DFT results

Formula	Symmetry	Theory	Remark	Energy of mixing ΔE_mix (reference states: Nb₃Cu₂ and Nb₃Ag₂, both in space group I4/mmm) [meV/atom]
tetragonal Nb₃CuAg	I4mm	AM05	doubtful: it includes the strain energy of another functional's geometry	8.001